{"compound": "triclinic YScS₄", "space_group": "#2", "method": "r2SCAN+D3(BJ)", "remark": "doubtful: it includes the strain energy of another functional's geometry", "ΔH_mix relative to YS₂ (C2/m) and ScS₂ (C2/m) [meV atom⁻¹]": 14.66}